compound & space group & case & method & remark & result \\
\hline
Mg5In & Amm2 & - & r2SCAN+SOC & - & calculated band gap 0.00 eV \\
Cd6S2Se3Te & Cm & substitutional As on the Se site (AsSe) (site 2 of 3), 1/9 substitution & HSE & doubtful & net spin moment of the cell 0.250 μB; largest spin moment on one atom 0.038 μB \\
Li2SiO3 (lithium metasilicate) & Cmc21 & (110) face, 9.3-Å-thick slab & HSE06@PBE & - & electron affinity 1.21 eV \\
Ni8Au3 & C2/m & - & GGA-PBEsol & - & volume 12.2 Å³/atom \\
PdNi4Cu4 & I4/mmm & - & HISS & - & calculated band gap 0.00 eV \\
CsAu2As & Cmcm & - & GGA-PBEsol & - & mean electron effective mass 0.18 m_e \\
Ag3Mn3VSe8 & R-3m & neutral Se vacancy (6-fold site), 30-atom cell, from the pure elements & GGA-PBEsol & - & formation energy 1.48 eV \\
CaPd6As4 & P-6m2 & substitutional Si on the As site (SiAs) (9-fold site), 1/12 substitution & GGA-PBEsol & - & density of states within about 0.4 eV of the Fermi level 0.518 states/eV per atom \\
Ti2CoNi & Amm2 & - & GGA-PBEsol & - & density of states within about 0.4 eV of the Fermi level 0.884 states/eV per atom; highest zone-centre vibration of the computed cell 285.1 cm⁻¹ \\
Ni2AuCuSn4 (10-10) & P-3m1 & 10.5-Å-thick slab & HSE & - & calculated band gap 0.00 eV \\
BaReF6 (11-20) & R-3m & 7.5-Å-thick slab & GGA-PBEsol & - & ionization energy 5.52 eV \\
NiSb2 (nickel diantimonide) & Pa-3 & (001) face, 9.3-Å-thick slab & r²SCAN & - & calculated band gap 0.00 eV \\